{"formula": "monoclinic H1 Li1 O8 P2 V1", "sg": "Pc, monoclinic", "xc": "r2SCAN+U", "volume [Å³/atom]": 10.4}
{"formula": "monoclinic Cu1 O3 V1", "sg": "C2/c, monoclinic", "xc": "r2SCAN+U", "volume [Å³/atom]": 12.2}
{"formula": "CaCdO2", "sg": "P4/mmm", "xc": "r2SCAN", "volume [Å³/atom]": 13.4}
{"formula": "orthorhombic Al1 Cu1 S1 Te1", "sg": "I2_12_12_1, orthorhombic", "xc": "HSE06", "volume [Å³/atom]": 22.9}